Calculated properties

1. amorphous SiO<sub>2</sub> with a surface F density of 4.1 nm⁻², reaction F* + HfCl4 → Cl* + HfFCl3, slab cell with a surface area of 1.45 nm²: r2SCAN+rVV10 (remark: an unconfirmed saddle; one patch of a glass that a learned potential made; the slab has a lower form) d<sub>TS</sub>(Hf–F) of the bond formed in the reaction 2.03 angstrom, d<sub>TS</sub>(Cl–Si) of the bond formed in the reaction 2.16 angstrom, d<sub>TS</sub>(F–Si) of the bond cleaved in the reaction 1.94 angstrom, d<sub>TS</sub>(Hf–Cl) of the bond cleaved in the reaction 2.70 angstrom, lower bound on ν<sub>imag</sub> of the transition state 17 1/cm
2. aminated (001) surface of monoclinic HfO<sub>2</sub>, with 3.8 bridging NH<sub>2</sub> and 3.8 bridging OH per nm², etch step *Hf + *NH2 + HF(g) + H2O(g) → *Hf-F + H2O(g) + NH3(g) (HF turning NH2 into NH3, with H2O as the proton's relay), A = 1.06 nm² per surface cell: r2SCAN+rVV10 (remark: the surface is metastable, as it has a lower form) Hf-F separation at the saddle point (bond formed in the reaction) 2.25 angstrom, O-H separation at the saddle point (bond formed in the reaction) 1.21 angstrom, N-H separation at the saddle point (bond formed in the reaction) 1.55 angstrom, F-H separation at the saddle point (bond broken in the reaction) 1.13 angstrom, O-H separation at the saddle point (bond broken in the reaction) 1.07 angstrom, N-Hf distance at the transition state, a bond that the reaction breaks, shorter of two 2.29 angstrom
3. F-terminated TiN(111) (a full F monolayer on the sites of the next N layer), reaction F* + HfCl4 → Cl* + HfFCl3, slab cell with a surface area of 0.93 nm²: r2SCAN+rVV10 d<sub>TS</sub>(Hf–F) of the bond formed in the reaction 2.07 angstrom, d<sub>TS</sub>(Cl–Ti) of the bond formed in the reaction 3.02 angstrom, d<sub>TS</sub>(Hf–Cl) of the bond cleaved in the reaction 2.45 angstrom, smallest of the 3 scissile fluorine–titanium bond distances at the transition state 1.99 angstrom, longest fluorine–titanium distance in the transition state among the 3 such bonds broken in the reaction 3.26 angstrom, lower bound on ν<sub>imag</sub> of the transition state 43 1/cm